First-principles data

crystal, case, functional, remark, result
α-cristobalite SiO2(101) with 4.9 NH2 per nm², "band of the antisymmetric N-H stretch of NH2 bonded to Si (2 modes per cell) at the reacting site after the step N-H* + HfCl4 → N-HfCl3* + HCl, 1.6 nm² cell", r2SCAN+rVV10, such values missed their lab check in r2SCAN+rVV10; one of several forms of this termination; the product may have lower forms, lowest harmonic frequency in the band 3558 cm^-1; max. harmonic freq. in the band 3567 cm^-1
β-Si3N4(0001) with 6.0 OH and 6.0 NH per nm², "band of the bend of OH bonded to Si (4 modes per cell) at the reacting site before the step O-H* + Hf(NMe2)4 → O-Hf(NMe2)3* + HNMe2, 1.5 nm² cell", r2SCAN+rVV10, such values missed their lab check in r2SCAN+rVV10, "lowest harmonic frequency in the band 973 cm^-1; max. harmonic freq. in the band 998 cm^-1; harmonic vibrational frequency for an electric field normal to the surface 992 cm^-1; IR frequency in the harmonic approximation, with the E-field along the surface 977 cm^-1"